DFT results

CH<sub>3</sub>CH<sub>2</sub>I adsorbed on Mo(110) with a precoverage of 4.5 N(CH<sub>3</sub>)<sub>2</sub> nm⁻², cell cross-section 1.12 nm^2 by rev-vdW-DF2 (remark: the program warned about an electronic state; the layer rearranges into a higher form than its reference, and a lower one may exist) -> shortest I–Mo bond length between adsorbate and surface 2.75 Å, longest C-H bond length in the adsorbate 1.10 Å, carbon–carbon bond length in the adsorbate 1.51 Å, r(C–I) within the adsorbate 2.33 Å